Simulation summary

Crystal  Space group  Theory  Result
tetragonal Y<sub>2</sub>Ni<sub>3</sub>AlGe<sub>4</sub>  P-4m2  r²SCAN  closest Ni–Ge contact distance 2.32 Å; closest Al–Ge contact distance 2.51 Å; closest Y–Ge contact distance 3.05 Å
Rb3La2NpTe6  C2/m  HSE  calculated smallest direct gap 2.24 eV
orthorhombic NiV<sub>2</sub>Se<sub>5</sub>  Cmcm  r2SCAN+rVV10  maximum spin moment within an atomic sphere 0.82 μB; mean spin-splitting energy over the uppermost 1 eV of the occupied bands 0.018 eV; average spin splitting in the lowest 1 eV of unoccupied states 0.012 eV; energy of the lowest competing magnetic order relative to the lowest altermagnetic order -1.1 meV per magnetic atom
UPdCu4  F-43m  r²SCAN  net magnetization 0.00 μB/atom